Simulation summary

At the PBEsol on rescaled r2SCAN geometries level, the point defect $\mathrm{N_{i}}$ in RuTi (space group Pm$\bar{3}$m) (in equilibrium with NH$_{3}$ and H$_{2}$ at 1 bar each, compound phases excluded) (remark: not checked against measurements) shows a common logarithm of the equilibrium N-to-host atom ratio in solid solution at 100 °C of -5.6 and a common logarithm of the equilibrium N-to-host atom ratio in solid solution at 400 °C of -2.4.